| Formula | Case | Theory | Remark | Quadrupole coupling C_Q of ¹⁷O [MHz] |
|---|---|---|---|---|
| amorphous phase of In-Ga-Zn-O with 3:2:1 cation stoichiometry | O atom (bonded to 2 In and 1 Ga; 2.78 Å from the defect) at an O vacancy holding one H (charge +1; as H on metal; the missing O was bonded to 1 In and 2 Ga; nearest metals Ga at 1.7 Å, Ga at 2.1 Å, In at 2.5 Å, Ga at 3.0 Å and Zn at 3.6 Å) | HSE06 on r2SCAN geometries | such values missed their lab check; a learned potential made the glass | 5.81 |
| amorphous In-Zn-O with In:Zn = 1:2 | O atom (bonded to 3 In; to 2 In and 2 Zn without the defect; 2.24 Å from the defect) at interstitial H (charge +1; as a hydroxyl; nearest metals In at 2.5 Å, In at 2.5 Å, In at 2.6 Å, In at 2.7 Å and In at 3.5 Å) | LAK on r2SCAN geometries | such values missed their lab check; a learned potential made the glass; includes a lasting rearrangement of the glass | 4.77 |
| amorphous Ga-Zn-O with Ga:Zn = 1:5 | O atom (bonded to 1 Ga and 3 Zn; 2.82 Å from the defect) at an O vacancy (charge +2; the missing O was bonded to 1 Ga and 2 Zn; nearest metals Zn at 2.0 Å, Zn at 2.7 Å, Ga at 2.7 Å, Zn at 2.8 Å and Zn at 3.0 Å) | HSE06 on r2SCAN geometries | such values missed their lab check; a learned potential made the glass; includes a lasting rearrangement of the glass | -3.54 |
| amorphous In-Zn-O with In:Zn = 5:1 | O atom (bonded to 3 In; 2.96 Å from the defect) at interstitial H (charge -1; as H on metal; nearest metals In at 1.8 Å, In at 2.1 Å, In at 2.8 Å, In at 3.1 Å and In at 3.2 Å) | HSE06 on r2SCAN geometries | such values missed their lab check; a learned potential made the glass; usually not the lowest form at this charge | 5.41 |
| amorphous In-Ga oxide (In:Ga = 1:2) | O atom (bonded to 3 In and 1 Ga at 1.93 to 2.29 Å), defect-free, quenched sample 3 | r2SCAN with semicore states | such values missed their lab check; a learned potential made the glass | 2.30 |
| amorphous In-Ga oxide (In:Ga = 3:1) | O atom (bonded to 2 In and 1 Ga; to 3 In and 1 Ga without the defect; 3.95 Å from the defect) at interstitial H (charge -1; as a hydroxyl; nearest metals In at 2.5 Å, In at 2.6 Å, In at 2.8 Å, In at 3.0 Å and In at 3.3 Å) | LAK on r2SCAN geometries | such values missed their lab check; a learned potential made the glass; it may ionize in a larger cell; metals trap two of the electrons, and in HSE06 such forms are almost never as stable as charge +1 | 4.01 |
| amorphous phase of In-Ga-Zn-O with 1:4:1 cation stoichiometry | O atom (bonded to 1 In and 2 Ga at 1.82 to 2.22 Å), defect-free, melt-quenched sample 7 | r2SCAN with semicore states | such values missed their lab check; a learned potential made the glass; the sign means little, as η is near 1 | 4.52 |
| amorphous-phase Ga$_2$O$_3$ | O atom (bonded to 3 Ga; 3.16 Å from the defect) at interstitial H (charge -1; as H on metal; nearest metals Ga at 1.7 Å, Ga at 1.9 Å, Ga at 2.8 Å, Ga at 3.2 Å and Ga at 3.3 Å) | LAK on r2SCAN geometries | such values missed their lab check; a learned potential made the glass; usually not the lowest form at this charge | 6.23 |